Computed values

DFT (r2SCAN) predicts that Ca2CoNi3 (space group C2/m) has a formation energy per atom of -0.03 eV/atom.